compound; space group; system; theory; remark; ionization potential (IP) [eV]
HfMgN2; R-3m, No. 166; (10-17) facet, half a layer of Mg termination above N, from the bulk band edges; HSE; -; 4.18
Br2Cu3O4Sr2; I4/mmm, No. 139; (112) facet, Sr termination above CuO2Br2, from the bulk band edges; r²SCAN; -; 3.79
ordered ZnTe0.5Se0.5; P3m1, No. 156; (10-10) facet, ZnTe termination above ZnSe, from the bulk band edges; r2SCAN+rVV10; -; 5.34
B-type gadolinium oxide; -; (100) facet, half a layer of O termination above GdO, from the bulk band edges; r²SCAN; -; 6.12
AlGaInSb3; Imm2, No. 44; (001) facet, In termination above Sb and Al, from the bulk band edges; HSE; -; 4.15
beta-silicon nitride; -; (11-20) facet, half a layer of N termination above Si, from the bulk band edges; r²SCAN; -; 6.05
HfMg6S8; Fm-3m, No. 225; (210) facet, Mg2S2 (out of Mg2HfS4) termination above Mg4S4, from the bulk band edges; r²SCAN; -; 5.98
GeMnO4; Cmmm, No. 65; (100) facet, O termination above MnGeO2, from the bulk band edges; r2SCAN+U; -; 8.00
Cl3Nd3O6U; P63/m, No. 176; (11-20) facet, Cl termination above Cl, half a layer of Nd, 2 O and Nd, from the bulk band edges; HSE; 4f levels left out; 6.84
ordered In0.5Ga0.5As0.5P0.5; R3m, No. 160; (11-20) facet, InGaAsP termination above InGaAsP, from the bulk band edges; r2SCAN+rVV10; -; 4.88
BeSb2Sn; I-42d, No. 122; (001) facet, half a layer of Sb termination above BeSn, from the bulk band edges; r2SCAN+rVV10; -; 4.78
La2O9Si3; C2/m, No. 12; (11-2) facet, O termination above O and 2 O, from the bulk band edges; HSE; -; 8.01
AuP10; P-1, No. 2; (-111) facet, Au2P termination above 2 P, from the bulk band edges; HSE; -; 5.10
tantalum oxynitride; C2/m, No. 12; (110) facet, O termination above N, from the bulk band edges; HSE; -; 7.34
MgGa2V3O8; C2/m; (100) surface, ending in V2O4 over Ga, from the bulk band edges; HSE; -; 5.12
CuGaSTe; Cc, No. 9; (11-1) facet, Cu termination above S, from the bulk band edges; r²SCAN; -; 5.14
YGaF6; Fm-3m; (110) surface, ending in 2 F over YGaF2, from the bulk band edges; HSE; -; 11.84
BBrC3CsF9; P213, No. 198; (210) facet, F (out of CsBF2) termination above F (out of CF4), CF (out of C2F), F (out of 4 F), F, C, F (out of BF), B (out of BF), CsBr2F2, F, CF, 3 F (out of 4 F), C (out of C2F), CF3 (out of CF4), CsBF2, C2F2, CsBF (out of CsBF2) and CF4, from the bulk band edges; HSE; -; 8.64
O6PdSr4; R-3c, No. 167; (11-20) facet, 2 Sr termination above 2 O, from the bulk band edges; r²SCAN; -; 3.63
As2BaIn2; P2/m, No. 10; (10-1) facet, half a layer of Ba termination above Ba, from the bulk band edges; HSE; -; 2.15
CuPt-ordered Ga0.5Al0.5As; R3m, No. 160; (11-20) facet, GaAlAs2 termination above GaAlAs2, from the bulk band edges; r²SCAN; -; 5.35
KCaBe2(BO3)2F; P-31c; (0001) surface, ending in Be over BO3, from the bulk band edges; r²SCAN; -; 7.01
BaO4TlV; Pnma, No. 62; (101) facet, 2 O termination above Tl, from the bulk band edges; HSE; -; 6.46
Sr2Al6O11; Pnnm; (001) surface, ending in 2 O (out of AlO4) over Al2O2, from the bulk band edges; r²SCAN; -; 6.90